We ran DFT (r2SCAN) on a neutral Al antisite on the Pt site in Co₂PtNiAl₄ (R3̄m, rhombohedral) (32-atom simulation cell) and found that its mean radial shift ⟨Δr⟩ of the defect's first neighbours (negative if inward) is -0.003 Å and its largest displacement magnitude among host-lattice atoms is 0.048 Å.

When a neutral In vacancy (site 7 of 7) in In₇GaSe₈ (P3m1, trigonal) (48-atom simulation cell) is calculated with r2SCAN+D3(BJ), the mean radial shift ⟨Δr⟩ of the defect's first neighbours (negative if inward) is -0.772 Å and the largest displacement magnitude among host-lattice atoms is 1.360 Å.

When a neutral In vacancy in In₄Sn₅ (I4/mmm, tetragonal) (27-atom simulation cell) is calculated with DFT (r2SCAN), the mean radial shift ⟨Δr⟩ of the defect's first neighbours (negative if inward) is -0.042 Å and the largest displacement magnitude among host-lattice atoms is 0.253 Å.

We ran DFT (r2SCAN) on a neutral P-on-Zn antisite (site 1 of 2) in Zn2SiGeP4 (I-4) (40-atom cell) and found that its mean radial shift ⟨Δr⟩ of the defect's first neighbours (negative if inward) is 0.015 Å and its largest displacement magnitude among host-lattice atoms is 0.131 Å.

When a neutral In-on-Ga antisite (site 2 of 3) in InGa3N4 (R3m) (32-atom cell) is calculated with hybrid DFT (HSE06), the mean radial shift ⟨Δr⟩ of the defect's first neighbours (negative if inward) is 0.133 Å and the largest displacement magnitude among host-lattice atoms is 0.183 Å.

When a neutral Ta vacancy (site 1 of 3) in Ta₃W₃C₂N₄ (P3m1, trigonal) (48-atom simulation cell) is calculated with DFT (r2SCAN), the mean radial shift ⟨Δr⟩ of the defect's first neighbours (negative if inward) is 0.065 Å and the largest displacement magnitude among host-lattice atoms is 0.150 Å.

We ran hybrid DFT (HSE06) on a neutral Ti vacancy (site 3 of 3) in H₂Ti₆O₁₃ (C2/m, monoclinic) (42-atom simulation cell) and found that its mean radial shift ⟨Δr⟩ of the defect's first neighbours (negative if inward) is 0.335 Å and its largest displacement magnitude among host-lattice atoms is 1.360 Å.

We ran DFT (r2SCAN) on a neutral Sn vacancy in HfSnO4 (I-4m2) (30-atom cell) and found that its mean radial shift ⟨Δr⟩ of the defect's first neighbours (negative if inward) is 0.164 Å and its largest displacement magnitude among host-lattice atoms is 0.224 Å.

When a neutral Ga vacancy (5-fold site) in Ca₂Ir₄Ga₃Sn (P4̄m2, tetragonal) (30-atom simulation cell) is calculated with DFT (r2SCAN), the mean radial shift ⟨Δr⟩ of the defect's first neighbours (negative if inward) is -0.542 Å and the largest displacement magnitude among host-lattice atoms is 1.421 Å.

We ran DFT (r2SCAN) on a neutral B vacancy in Ru₄Al₃B₂ (P4/mmm, tetragonal) (36-atom simulation cell) and found that its mean radial shift ⟨Δr⟩ of the defect's first neighbours (negative if inward) is 0.001 Å and its largest displacement magnitude among host-lattice atoms is 0.103 Å.

When a neutral Bi vacancy in Mg4PdBi (C2/c) (24-atom cell) is calculated with DFT (r2SCAN), the mean radial shift ⟨Δr⟩ of the defect's first neighbours (negative if inward) is -0.045 Å and the largest displacement magnitude among host-lattice atoms is 0.367 Å.

When a neutral Cl vacancy in cubic perovskite rubidium magnesium chloride (40-atom simulation cell) is calculated with hybrid DFT (HSE06), the mean radial shift ⟨Δr⟩ of the defect's first neighbours (negative if inward) is -0.043 Å and the largest displacement magnitude among host-lattice atoms is 0.054 Å.

We ran DFT (r2SCAN) on a neutral Ti antisite on the La site in LaTi₂FeO₆ (R3, rhombohedral) (40-atom simulation cell) and found that its mean radial shift ⟨Δr⟩ of the defect's first neighbours (negative if inward) is -0.470 Å and its largest displacement magnitude among host-lattice atoms is 0.471 Å.

When a neutral Ni vacancy in Y₅NiPb₃ (P6₃/mcm, hexagonal) (36-atom simulation cell) is calculated with DFT (r2SCAN), the mean radial shift ⟨Δr⟩ of the defect's first neighbours (negative if inward) is -0.022 Å and the largest displacement magnitude among host-lattice atoms is 0.089 Å.

When a neutral Fe vacancy in GdFe2B2 (I4/mmm) (25-atom cell) is calculated with DFT-PBEsol, the mean radial shift ⟨Δr⟩ of the defect's first neighbours (negative if inward) is 0.051 Å and the largest displacement magnitude among host-lattice atoms is 0.075 Å.

When a neutral Cd vacancy in Pb4Cd2S3Se3 (C2/m) (36-atom cell) is calculated with DFT-PBEsol, the mean radial shift ⟨Δr⟩ of the defect's first neighbours (negative if inward) is 0.218 Å and the largest displacement magnitude among host-lattice atoms is 0.346 Å.